orthorhombic AuSnSb<sub>2</sub> (space group No. 65) (at 0.5 GPa) was studied in DFT-HSE06, where its calculated E<sub>gap</sub> equals 0.00 eV.